r2SCAN predicts that the Hf3Si (130) surface in Cmcm has an electron work function of 4.25 eV.